Simulation summary

compound	system	functional	remark	result
a-InGaZnO4 obtained at a quenching rate of 3 K ps⁻¹	O atom (bonded to 1 In, 1 Ga and 1 Zn; 3.73 Å from the defect) at interstitial H (charge -1; as H on metal; nearest metals Zn at 1.6 Å, Ga at 2.0 Å, Zn at 2.2 Å, Zn at 2.8 Å and Ga at 2.9 Å)	LAK on r2SCAN geometries	such values missed their lab check; a learned potential made the glass; usually not the lowest form at this charge	oxygen-17 quadrupolar coupling C_Q 4.18 MHz
non-crystalline In-Zn oxide of metal composition In:Zn = 1:1	O atom (bonded to 1 In and 3 Zn at 1.90 to 2.27 Å), quenched sample no. 1, free of defects	HSE06 on r2SCAN geometries	such values missed their lab check; a learned potential made the glass	oxygen-17 quadrupolar coupling C_Q 3.76 MHz
amorphous In-Ga-Zn-O (In:Ga:Zn = 2:1:1)	O atom (neighbours Zn at 1.93 Å (which has 4 O), Zn at 1.95 Å (4 O), In at 2.14 Å (6 O), Ga at 2.16 Å (5 O); 3.12 Å from the defect) at an O vacancy (charge 0; the missing O was bonded to 1 Ga and 2 Zn; nearest metals Ga at 1.6 Å, Zn at 1.6 Å, Zn at 2.8 Å, Zn at 3.0 Å and Zn at 3.3 Å)	LAK on r2SCAN geometries	such values missed their lab check; a learned potential made the glass	oxygen-17 quadrupolar coupling C_Q 1.71 MHz; ηQ 0.84
amorphous Ga-Zn oxide (Ga:Zn = 1:1)	O atom (bonded to 1 Ga and 3 Zn; 2.62 Å from the defect) at interstitial H (charge +1; as a hydroxyl; nearest metals Ga at 2.2 Å, Zn at 2.4 Å, Zn at 2.5 Å, Zn at 2.6 Å and Ga at 2.7 Å)	HSE06 on r2SCAN geometries	such values missed their lab check; a learned potential made the glass; the sign means little, as η is near 1	oxygen-17 quadrupolar coupling C_Q -3.90 MHz
non-crystalline In-Ga oxide of metal composition In:Ga = 1:1	O atom (bonded to 2 In and 1 Ga at 1.85 to 2.15 Å) (the lower in coupling of 2 such), quenched sample no. 4, free of defects	HSE06 on r2SCAN geometries	such values missed their lab check; a learned potential made the glass	oxygen-17 quadrupolar coupling C_Q 4.02 MHz
amorphous In-Ga-Zn-O (In:Ga:Zn = 1:2:1)	O atom (bonded to 3 In; 3.04 Å from the defect) at interstitial H (charge -1; as a hydroxyl; nearest metals Ga at 2.3 Å, In at 2.4 Å, Ga at 2.6 Å, Zn at 2.6 Å and In at 2.6 Å)	HSE06 on r2SCAN geometries	such values missed their lab check; a learned potential made the glass; metals trap two of the electrons, and in HSE06 such forms are almost never as stable as charge +1; includes a lasting rearrangement of the glass	oxygen-17 quadrupolar coupling C_Q 5.46 MHz
non-crystalline In-Zn oxide of metal composition In:Zn = 2:1	O atom (bonded to 3 In and 1 Zn at 2.10 to 2.21 Å), quenched sample no. 2, free of defects	HSE06 on r2SCAN geometries	such values missed their lab check; a learned potential made the glass	oxygen-17 quadrupolar coupling C_Q -2.79 MHz
amorphous In2O3	O atom (bonded to 4 In; 3.06 Å from the defect) (the higher in coupling of 2 such) at an O vacancy holding two H (charge 0; as two H on metals; the missing O was bonded to 4 In; nearest metals In at 2.1 Å, In at 2.4 Å, In at 2.7 Å, In at 2.8 Å and In at 3.5 Å)	r2SCAN meta-GGA	such values missed their lab check; a learned potential made the glass; includes a lasting rearrangement of the glass	oxygen-17 quadrupolar coupling C_Q 2.50 MHz; ηQ 0.28